DFT results

[transition-state theory on optB88-vdW//r2SCAN+rVV10] a-SiO2 with a surface OH coverage of 4.1 per nm², tetrakis(dimethylamido)hafnium adsorbed on a full inhibitor layer of dichlorodimethylsilane (bound by SiMe2Cl2 + H* → SiC2H6Cl* + HCl; 2.8 per nm²), less one molecule per cell,, at a gas pressure of 10 Pa, in a 1.45 nm² simulation cell (remark: not checked against measurements; one patch of a glass that a learned potential made; the slab has a lower form; with estimated vibrations): log10(equilibrium coverage) of the molecularly adsorbed species at 250 °C, as a fraction of sites and with reactions neglected = -5.6
[r2SCAN meta-GGA] tantalum (Ta) (Im-3m), isolated 1.17 nm thick (110) slab, 5 atomic layers thick, top surface covered by an ordered nitrogen overlayer at 6.5 atoms nm⁻²: N height above the topmost atom of the film = 0.80 Å, shortest N(ads)–Ta interatomic distance = 1.98 Å
[r2SCAN on HSE06 geometries] monoclinic hafnium oxide, (V_O–F_O) defect complex, charge 0, spin 1/2, on the O site with 4 Hf at a mean 2.20 Å and the O site with 3 Hf at a mean 2.08 Å, about C1 symmetry, nucleus: Hf with 6 O at 2.04 to 2.25 Å, 3.29 Å from the atom with the most spin (remark: hardly checked against measurements for such a metal; the orbital term is left out, and may be large; the isotropic part lacks core polarization): isotropic hyperfine coupling constant of ¹⁷⁷Hf = 48.4 MHz, ¹⁷⁷Hf anisotropic hyperfine parameter b (A∥ = a + 2b) = 4.63 MHz
[r2SCAN meta-GGA] amorphous InGaZnO4 cooled from the melt at 3 K/ps, Zn atom (bonded to 4 O; 3.73 Å from the defect) at an O vacancy holding one H (charge +1; as H on metal; the missing O was bonded to 2 Ga and 1 Zn; nearest metals Ga at 1.8 Å, Ga at 2.0 Å, Zn at 2.7 Å, Zn at 2.9 Å and Zn at 3.2 Å) (remark: such values missed their lab check; a learned potential made the glass): nuclear quadrupole coupling constant C_Q of ⁶⁷Zn = -21.9 MHz, quadrupolar asymmetry parameter η_Q = 0.23
[PBEsol + Landauer transport] F at the Σ5 (310)[001] symmetric tilt grain boundary in fcc Rh, interstitial, 1.09 solute atoms per nm² (remark: the same calculation in r2SCAN missed its lab check on pure metals' clean boundaries; may not be converged): solute-induced increase in specific grain boundary resistance = -0.033 fΩ m², resistance-area product = 0.510 fΩ m², mean electron reflection probability = 54.5 %, ballistic Landauer conductance per unit area = 1.069 ×10¹⁵ S/m²
[HSE06 hybrid DFT] Te_S in free-standing monolayer 1T-HfS2 (remark: such sites, shapes and spins missed their lab check): total spin moment, charge state +2 = 0.0 μB, distance from Te to the nearest S atom, charge state q = +2 = 2.46 Å, Bader charge of the Te atom in charge state +2 = -0.12 e, total spin moment, charge state +1 = 1 μB, distance from Te to the nearest Hf atom, charge state q = +1 = 2.95 Å, Bader charge of the Te atom in charge state +1 = -0.54 e
[PBEsol on HSE06 geometries] 4H-silicon carbide, point defect W_i, 4H polytype, charge +3, spin 1/2, about Cs symmetry, nucleus: Si with 4 C at 1.83 to 1.99 Å and 1 W at 2.50 Å, 2.5 Å from the atom with the most spin, mean of 2 alike (remark: the isotropic part lacks core polarization): isotropic hyperfine constant a(²⁹Si) = 5.17 MHz, axial component b of the ²⁹Si hyperfine tensor (A∥ = a + 2b) = -1.13 MHz
[ωB97M-V//ωB97X-D3(BJ)] gaseous TiEtCl2, name: dichloro(ethyl)titanium: Ti 3d contribution to the orbital from which the electron is removed in vertical ionisation = 81 %, Ti 4s contribution to the orbital from which the electron is removed in vertical ionisation = 8 %, contribution from outside the free atoms' occupied shells to the orbital emptied by vertical ionisation = 5 %, r_rms (ionized orbital, vertical ionization) = 1.2 Å
[harmonic transition-state theory on optB88-vdW//rev-vdW-DF2] WHCl5* + H* -> WCl5* + H2* on W (110) (remark: the same calculation in rev-vdW-DF2 missed its lab check on barriers; only an estimate, as no saddle converged): 300 °C reverse rate constant per site at unit coverages, log10(k/s⁻¹) = -5.5
[r2SCAN+rVV10] otherwise H-terminated Ge(110), reaction AsH2C(CH3)3(g) → AsHC(CH3)3* + H* (dissociative adsorption) at two bonded surface atoms (bare Ge and bare Ge), 1.36 nm² surface cell: r(As-Ge), bond formed, in the product geometry = 2.47 Å, r(H-Ge), bond formed, in the product geometry = 1.54 Å
[CCSD(T)//ωB97X-D3(BJ)] the gas-phase dissociative ionization e⁻ + CuH2 → CuH + H⁺ + 2 e⁻ (remark: not checked against measurements): reaction threshold energy from thermochemistry at 0 K = 14.81 eV
[B2GP-PLYP-D3(BJ)//ωB97X-D3(BJ)] dissociative (e,2e) reaction of gas-phase LaHCl2 leading to neutral LaCl2 and the H⁺ ion (remark: not checked against measurements): reaction threshold energy from thermochemistry at 0 K = 16.30 eV
[optB88-vdW//rev-vdW-DF2] the reaction OSiO* → SiO* + O* on Si-terminated NbSi2(10-12) (remark: not checked against measurements; the surface itself rearranges): energy of reaction with all species adsorbed separately = -0.11 eV
[transition-state theory on r2SCAN+rVV10] amorphous TiO2 with 4.1 OH per nm², reaction [C4H9S]* + Ru(tmm)(CO)3 → [C4H9S]Ru(tmm)(CO)2* + CO (Ru(tmm)(CO)3 = tricarbonyl(trimethylenemethane)ruthenium) at a full inhibitor layer of butanethiol (bound by BuSH + OH* → C4H9S* + H2O; 2.7 per nm²), less one molecule per cell,, 1.46 nm² cell, gas at 10 Pa (remark: not checked against measurements; one patch of a glass that a learned potential made; with estimated vibrations): activation energy from the local Arrhenius slope for gaseous product desorption at 250 °C = 0.18 eV, log10(ν_des / s⁻¹) of the gaseous product at 250 °C = 14.3, log10(k_des/s⁻¹) of the gaseous product at 250 °C = 12.6
[RPBE//rev-vdW-DF2] palladium trifluoride (PdF3) (R-3c) (remark: not checked against measurements; counts from a falsely ferromagnetic state of an element; open d shells are described poorly without a U): harmonic ΔG of formation from Pd(s) + F2(g) at 200 °C and 1 bar F2 = -0.861 eV atom⁻¹, harmonic ΔG of formation from Pd(s) + F2(g) at 300 °C and 1 bar F2 = -0.803 eV atom⁻¹, harmonic ΔG of formation from Pd(s) + F2(g) at 400 °C and 1 bar F2 = -0.745 eV atom⁻¹
[PBEsol on HSE06 geometries] zincite (zinc oxide), (N_O–Cu_Zn) defect complex, charge +2, spin 1, about Cs symmetry, nucleus: Zn with 4 O at 1.92 to 2.11 Å, 2.72 Å from the atom with the most spin, mean of 2 alike: C_Q(⁶⁷Zn) = 32.4 MHz, site spin magnetisation (Voronoi-cell integration) = 0.016 electrons
[binary-encounter-Bethe (BEB) theory on Hartree-Fock orbitals with an ωB97M-V threshold] gaseous Si(SiCl3)Cl, name: chloro(trichlorosilyl)silicon (remark: not checked against measurements): electron-impact total ionization cross section (TICS) at 70 eV = 17.8 Å², electron-impact total ionization cross section (TICS) at 100 eV = 17.0 Å², electron-impact total ionization cross section (TICS) at 200 eV = 12.9 Å², electron-impact total ionization cross section (TICS) at 500 eV = 7.32 Å², electron-impact total ionization cross section (TICS) at 1000 eV = 4.37 Å²
[r2SCAN meta-GGA] bixbyite indium oxide (Ia-3), (H_i–C_O) defect complex, charge +1, C1 symmetry, atom: the defect's C, with 1 H, 1 O and 2 In as neighbours: single-atom spring constant k_max along the stiffest direction with all other atoms clamped = 34.1 eV/Å², on-site force constant along the intermediate principal axis (all other atoms fixed) = 20.1 eV/Å², minimum principal value of the onsite force-constant tensor Φ_ii (all other atoms clamped) = 17.5 eV/Å²
[RPBE + defect scattering theory] Ru2Al3 (I4/mmm), point defect F_i (remark: not checked against measurements): isotropic average of the dilute-limit defect resistivity per at.% = 42.6 μΩ cm per at.%
[dielectric-dependent range-separated hybrid r2SCAN] antimony adatom on free-standing single-layer 1T-SnSe2 (remark: depends on the cell's size; such values missed their lab check): trap level E_t − E_v (0/-1) = 2.40 eV, trap depth E_c − E_t (0/-1) = -0.04 eV, absolute (0/-1) transition level (vacuum level = 0) = -4.65 eV
[r2SCAN+rVV10] MeOH adsorbed on hydroxylated rutile SnO2(110), with 4.7 terminal OH and 4.7 bridging OH per nm², coverage 0.78 per nm², intact: E_def(surface) = 0.14 eV, energy cost of distorting the adsorbate from its free geometry to its adsorbed geometry = 0.02 eV, adsorbate-surface interaction energy E_int at the adsorbed geometry = -0.83 eV, non-local van der Waals contribution to the adsorption energy = -0.16 eV, adsorption-induced change in zero-point energy = 0.06 eV, highest harmonic wavenumber of the adsorbate = 3387 cm⁻¹
[r2SCAN on r2SCAN+rVV10 geometries] gaseous isopropoxodimethylaluminium dimer ([AlMe2(OiPr)]2), O atom (bonded to C and 2 Al; one of 2 alike), isolated molecule: O Bader charge (ground state) = -1.44 e, q_Bader(O) with the core hole (hole charge included) = -0.83 e
[harmonic transition-state theory on RPBE//rev-vdW-DF2] reaction Cu(hfac)2* → Cu(CF3C(O)CC(CF3)O)(hfac)* + H* on Al-terminated θ-CuAl2(001) precovered with 2.7 CH3 per nm², 1.83 nm² cell, hfac: hexafluoroacetylacetonate (remark: the barrier may be too high, as the path starts above the reactants' lowest state; the surface itself rearranges; may be too fast, as any rise to the separated fragments isn't counted): base-10 logarithm of the reaction probability per incident gas molecule at 300 °C, if not blocked by the layer = -6.9
[rev-vdW-DF2] Mo(CH3C(CH2)(CH3)N) fragment adsorbed on the (110) surface of molybdenum: r(Mo–N) within the adsorbate = 2.13 Å, r(C–N) within the adsorbate = 1.50 Å
[PBE0-D3(BJ)//ωB97X-D3(BJ)] the gas-phase dissociative ionization e⁻ + WHCl → WH + Cl⁺ + 2 e⁻ (remark: not checked against measurements): reaction threshold energy from thermochemistry at 0 K = 17.29 eV
[G0W0@r2SCAN + r2SCAN relaxation energies] polar orthorhombic zirconia, point defect Bi_Zr (remark: spin-orbit coupling matters here, and is left out; the host's gap may be too narrow; not converged with the cell's size; not checked against measurements): trap level E_t − E_v (+1/-1) = 1.86 eV
[transition-state theory on rev-vdW-DF2//r2SCAN+rVV10] Ru (0001), bare, reaction [CH3O3S]* + Ru(EtCp)2 → EtCp* + [CH3O3S]Ru(EtCp)* (Ru(EtCp)2 = bis(ethylcyclopentadienyl)ruthenium) at a full inhibitor layer of methanesulfonic acid (bound by MeSO3H → CH3SO3* + ½ H2; 5.7 per nm²), at a gas pressure of 10 Pa, in a 1.57 nm² simulation cell (remark: not checked against measurements; a surface atom is drawn up, over an unknown barrier; an inhibitor lifts off the surface, over an unknown barrier; from a constrained structure, not a true saddle; includes a rearrangement of the surface; its electronic state is in doubt; the final products' energy is unknown; with estimated vibrations): log10 of the net rate per site in s⁻¹ at 150 °C, for this reaction in the absence of competing ones = -81.2, log10 of the net rate per site in s⁻¹ at 250 °C, for this reaction in the absence of competing ones = -66.0, log10 of the net rate per site in s⁻¹ at 350 °C, for this reaction in the absence of competing ones = -55.6
[r2SCAN ΔSCF] magnesium oxide (MgO) (Fm-3m), (H_i–H_i) defect complex, charge 0, atom: Mg with 6 O at 1.92 to 2.14 Å, 2.6 Å from the defect (remark: such values missed their lab check, which had only other elements; the frozen core may make Mg's shifts 10 to 20% too large): Mg 2p core-level shift relative to the perfect crystal = -0.25 eV, initial-state component of the magnesium 2p XPS chemical shift, referenced to the defect-free host = -0.22 eV, ΔE_B(Mg 2p) due to final-state effects (vs. the pristine host) = -0.03 eV
[r2SCAN with HSE06 band edges] diamond cubic silicon (Fd-3m), point defect Ir_Si, under the most favourable growth conditions for the dopant, Δμ_Ir = -1.78 eV and Δμ_Si = 0 eV relative to the elemental phases (remark: not converged with the cell's size; not checked against measurements): formation energy (charge -1, Fermi level at VBM) = 3.37 eV
[GGA-PBEsol] aluminum (Al) (Fm-3m), step edge parallel to [011] between (100) terraces, non-reconstructed (3 -1 1) vicinal slab, 1 ML step height, 4.3 Å terrace width (remark: the same calculation in r2SCAN+rVV10 missed its lab check; not converged with the slab's thickness or the k-mesh): step energy per repeat unit along the edge = 131 meV, E_step per unit length = 45.9 meV/Å
[ωB97M-V/SMD//B3LYP-D4 with no outer waters and a literature proton hydration energy] aqueous equilibrium [Hf(OH)2(H2O)6]²⁺ + HSO4⁻ + H⁺ ⇌ [Hf(SO4)(H2O)7]²⁺ + H2O, ligand, in any protonation state: sulfate (remark: not checked against measurements, and ωB97M-V/SMD's mean absolute error on binding constants is 8.1 log units): decadic logarithm of K_eq at 25 °C = 2.9, standard Gibbs free energy change for the reaction at 25 °C = -16.7 kJ/mol
[GGA-PBEsol] Pca2₁ Hf0.5Zr0.5O2, Hf16Zr16O64 SQS (one configuration), (101) film, in-plane strain 0% biaxial, single domain, long axis labelled 1, polarization axis labelled 3 with its sense taken from the fluorite parent (remark: not checked against measurements): C11 = 382 GPa, C22 = 389 GPa, C33 = 377 GPa, C23 = 129 GPa, C13 = 117 GPa, C12 = 151 GPa